crystal & symmetry & system & functional & remark & surface formation energy [J/m2] \\
\hline
CaPtPdIn(110) surface & F4̄3m & 9.4 Å slab & r2SCAN+SOC & - & 0.59 \\
RhAg₂Zn₅(100) surface & I4/mmm & 5.9 Å slab & PET-MAD-S 1.6 (machine-learned potential) & - & 1.21 \\
HfZr₂Zn₃(110) surface & P4/mmm & 11.6 Å slab & PBEsol & - & 1.95 \\
AuGaSe₂(101) surface & P4₂/m & 8.8 Å slab & HSE06 & - & 0.23 \\
Ag2Zn8Ga & C2/m & (001) surface, 19.0 Å film & PET-OMAD-S (machine-learned potential) & - & 1.10 \\
Ca2YAu3 & Cmmm & (010) surface, 7.6 Å film & r2SCAN & - & 0.72 \\
CoIn₂(010) surface & Fddd & 7.0 Å slab & r2SCAN & doubtful & 0.70 \\
Sc₄GaAlN₂(112̄0) surface & P6̄m2 & 8.0 Å slab & HISS & doubtful: it includes the strain energy of another functional's geometry & 1.62 \\
Pb3SSe2 & C2/c & (010) surface, 12.8 Å film & r2SCAN+rVV10 & - & 0.49 \\
MgCd₂HgTe₄(112̄0) surface & R3m & 11.5 Å slab & PET-OMat-S (machine-learned potential) & - & 0.20 \\
Mg₃Y₂Au₄(101̄0) surface & P3̄m1 & 12.3 Å slab & r2SCAN+D3(BJ) & doubtful: the cell's symmetry or starting geometry may have kept it from a lower structure & 1.39 \\
Sr6N2OF3 & C2/m & (010) surface, 11.1 Å film & r2SCAN & doubtful: it includes the strain energy of another functional's geometry & 0.72 \\
Zr₄AuIn₃(110) surface & P4/mmm & 6.6 Å slab & PBEsol & - & 1.48 \\
LaRhCuZn(112̄0) surface & R3m & 8.5 Å slab & MS-PBEl & doubtful: it includes the strain energy of another functional's geometry & 1.14 \\
Fr2SnI4 & I4/mmm & (100) surface, 15.3 Å film & PBEsol & - & 0.05 \\
PbCd₄Te₅(100) surface & Imm2 & 4.6 Å slab & HSE06 & - & 0.17 \\